Calculations on neutral Zr on the Sn site in Zr6MnSn2 (space group P-62m) (27-atom simulation cell) with OFR2 yield a DOS within ~0.4 eV of E_F of 1.090 states/eV per atom.
Calculations on PtNi7Ge8 (space group Cm) with HISS yield a DOS within ~0.4 eV of E_F of 0.207 states/eV per atom.